DFT results

We ran DFT-r2SCAN on Ni on W's site at the top of the slip by 1/2[1-11] on (110) in W in Im-3m and found that its nickel Bader net charge at the nearest site to the fault plane is -0.42 e, its shortest interatomic distance from Ni at the site adjacent to the fault plane (closest site) is 2.623 Å, its Bader charge on Ni in the bulk-like region far from the fault is -0.32 e, its Ni nearest-neighbour distance far from the fault plane is 2.726 Å and its relaxation volume at a bulk-like site far from the fault plane is -3.9 Å³.
We ran r2SCAN on r2SCAN+rVV10 geometries on a surface Ni atom (bonded to 6 Al and 4 Ni, and to Ga of the adsorbate; 0.2 Å below the adsorbate-free surface's top heavy atom) beside reacted GaCl3 (split into Cl2Ga (on Al and Ni) and Cl (on Al and Ni)) on bare (110) face of NiAl (coverage 1.08 per nm²) (remark: other products may be lower) and found that its ground-state Bader charge of Ni is -1.69 e and its final-state partial charge on Ni from Bader analysis, including the charge of the core hole is -0.91 e.
When Ni adatom on a free-standing 1H-MoTe2 monolayer with a V_Te2 column vacancy (top and bottom Te of the same column missing) (where it lands) is calculated with r2SCAN+rVV10, the Bader partial charge of nickel is -0.09 e, the Hirshfeld magnetic moment of Ni is 0.00 Bohr magnetons, the total spin magnetic moment is 0 Bohr magnetons and the minimum Ni–Mo separation is 2.47 Å.
We ran r2SCAN (VASP) on Ni interstitial at the (111) intrinsic stacking fault in cubic elemental silicon in Fd-3m (charge 0) and found that its Q_Bader(Ni), lowest-energy fault site is -0.3 e, its d_min(Ni–Si) at the minimum-energy site in the fault is 2.217 Å, its Bader charge on Ni in the bulk-like region far from the fault is -0.3 e, its shortest nearest-neighbour distance d(Ni–Si) at a site remote from the fault is 2.290 Å and its relaxation volume at a bulk-like site far from the fault plane is 4.2 Å³.
When a surface Ni atom (bonded to 4 Si, and to Cl of the adsorbate; 0.3 Å above the adsorbate-free surface's top heavy atom) beside intact adsorbed HfCl4 on pristine (010) facet of Pnma NiSi (smallest lattice constant b) (coverage 0.89 per nm²) is calculated with r2SCAN on r2SCAN+rVV10 geometries (remark: the thin slab distorts; the surface is metastable, as it has a lower form), the ground-state Bader charge of Ni is -0.30 e and the final-state partial charge on Ni from Bader analysis, including the charge of the core hole is 0.07 e.
We ran r2SCAN+rVV10 on one Ni atom on free-standing monolayer 1T-TiS2 with one S vacancy in the upper face (where it lands from above) and found that its Bader partial charge of nickel is 0.16 e, its minimum Ni–S separation is 2.13 Å and its minimum Ni–Ti separation is 2.49 Å.
When Ni adatom on free-standing N-doped monovacancy graphene, with the 3 atoms around the C vacancy replaced by N (where it lands) is calculated with r2SCAN+rVV10, the Bader partial charge of nickel is 1.02 e, the Hirshfeld magnetic moment of Ni is 1.52 Bohr magnetons, the total spin magnetic moment is 1.99 Bohr magnetons and the minimum Ni–N separation is 1.82 Å.
When lone nickel atom on a free-standing one-layer 1H-MoS2 membrane with one missing S atom in the top face (where it lands from below) is calculated with r2SCAN+rVV10, the Bader partial charge of nickel is 0.42 e, the Hirshfeld magnetic moment of Ni is 0.00 Bohr magnetons, the total spin magnetic moment is 0 Bohr magnetons, the minimum Ni–S separation is 2.09 Å and the minimum Ni–Mo separation is 2.50 Å.
When one Ni atom on a free-standing octahedral (1T) PtSe2 monolayer missing one Se atom from the upper face and a nearest Se atom from the lower face (where it lands) is calculated with r2SCAN+rVV10, the Bader partial charge of nickel is 0.36 e, the Hirshfeld magnetic moment of Ni is 0.54 Bohr magnetons, the total spin magnetic moment is 0 Bohr magnetons and the minimum Ni–Pt separation is 2.40 Å.
We ran DFT-r2SCAN on Ni on C's site in WC in P-6m2 and found that its partial charge on nickel from Bader analysis is -0.53 e, its Ni magnetic moment is 0.0 Bohr magnetons, its V_rel is 8.3 Å³, its nearest Ni–W separation is 2.31 Å and its nearest Ni–C separation is 2.84 Å.
We ran DFT-r2SCAN on Ni_i in amorphous CaMgSi2O6 (charge +1, mean over cells) (remark: a learned potential made the glass) and found that its Bader charge of Ni at the start of migration is 0.72 e, its total magnetic moment in the initial state of migration is 1 Bohr magnetons, its distance between Ni and the closest neighboring atom in the initial configuration for migration is 2.00 Å and its distortion energy of the amorphous matrix in the initial state of migration is 1.25 eV.
When Ni adatom on a free-standing 1H-WSe2 monolayer with a V_Se2 column vacancy (top and bottom Se of the same column missing) (where it lands) is calculated with r2SCAN+rVV10, the Bader partial charge of nickel is -0.07 e, the Hirshfeld magnetic moment of Ni is 0.00 Bohr magnetons, the total spin magnetic moment is 0 Bohr magnetons and the minimum Ni–W separation is 2.46 Å.